Formula, Symmetry, Method, Mean atomic volume [Å^3/atom]
TlYCrBr₆, #5, r²SCAN+U+rVV10, 33.6
Ti₂MnFePt₂Al₂, #115, r²SCAN, 13.7
Rb3Pa2UN6, C2/m, r²SCAN, 18.7
KAsIF₃, #2, r²SCAN, 23.2
CsTaI₆, #15, r²SCAN+rVV10, 40.5
Sc₆Sb₂P, #189, r²SCAN, 21.5
PdAuZnGa, F-43m, r²SCAN, 15.1
Mo₁₃Mn₃, #38, r²SCAN, 15.3
Rb₂Cr₂O(AsO₄)₂, #62, r²SCAN+U, 15.0
Sn₅Se₄, #14, r²SCAN+rVV10, 28.8
Ba₃GaO₅, #140, r²SCAN, 17.2
Y₂Ag₃Zn, #69, r²SCAN, 21.4